First-principles data

Q: What does HSE06 give for Ti2V2C3N (R-3m)?
A: The electronic DOS in a window of about ±0.4 eV centered on the Fermi energy is 0.336 states/eV per atom.

Q: What does PBEsol give for a (1 1 0)-oriented NbRhCoGa surface (F-43m) (4.3 Å thick film)?
A: The net magnetization is 0.00 Bohr magnetons per atom.

Q: What does HSE06 give for Pb_In (site 1 of 2) in In2GaAl3P6 (P3m1) (on 1 of 6 sublattice sites) (remark: doubtful)?
A: The calculated maximum gap around the Fermi energy is 0.689 eV and the net spin magnetisation per cell is 0.999 μ_B.

Q: What does HSE06 give for a (10-10)-oriented Mg3Y3Pd2Au surface (P-62m) (19.3 Å thick film)?
A: The electron work function is 3.12 eV.

Q: What does PBEsol give for Ho2CN2O2 (P-3m1)?
A: The net magnetization is 1.14 Bohr magnetons per atom.

Task: estimate the r2SCAN result for Pt9Ge5As (Pm) (near pair).
Answer: minimum As–As separation 3.543 Å

Task: estimate the HSE06 result for a (1 0 0)-oriented SrAg2GaS4 surface (I-42m) (13.5 Å thick film) (remark: doubtful: it includes the strain energy of another functional's geometry).
Answer: γ_surf 0.38 J/m^2

Q: What does r2SCAN+D3(BJ) give for a (1 0 0)-oriented MgZn2S2Se surface (Imm2) (5.8 Å thick film)?
A: The γ_surf is 0.69 J/m^2.

Task: estimate the HSE06 result for a (0 1 0)-oriented Ca3Al2Si2 surface (Immm) (6.7 Å thick film).
Answer: calculated VBM–CBM gap 0.00 eV

Task: estimate the r2SCAN+D3(BJ) result for TaW3S7Se (Cm).
Answer: lattice parameter a 25.35 Å, cell parameter along the b axis 3.226 Å and c-axis lattice parameter 5.591 Å

Task: estimate the PBEsol result for Ag_Ir in Ir (6.25% Ag doping).
Answer: electronic DOS in a window of about ±0.4 eV centered on the Fermi energy 0.945 states/eV per atom

Task: estimate the vdW-DF-C09 result for Cu_In in Pd3In (Pm-3m) (25% Cu doping).
Answer: electronic DOS in a window of about ±0.4 eV centered on the Fermi energy 0.863 states/eV per atom

Q: What does PBEsol give for CrTiCN (P4mm)?
A: The formation energy from the elements is -0.82 eV per atom.

Q: What does SevenNet-l3i5 (machine-learned potential) give for Hf2Mn3Ga (P63/mmc)?
A: The lowest Γ-point phonon frequency excluding acoustic modes (imaginary reported as negative) is 49.42 cm^-1.

Q: What does r2SCAN give for Ag_Fe (site 3 of 3) in MnFe2Pt2Ni (P4/mmm) (on 1 of 16 sublattice sites) (remark: not the ground state)?
A: The electronic DOS in a window of about ±0.4 eV centered on the Fermi energy is 0.617 states/eV per atom, the spin polarization P close to the Fermi level is -54.65 %, the net spin magnetisation per cell is 91.66 μ_B and the largest local magnetic moment (spin contribution) is 3.888 μ_B.

Q: What does CHGNet 0.3.0 (machine-learned potential) give for La2ZnCrO6 (R-3)?
A: The average volume per atom is 12.2 Å³ per atom.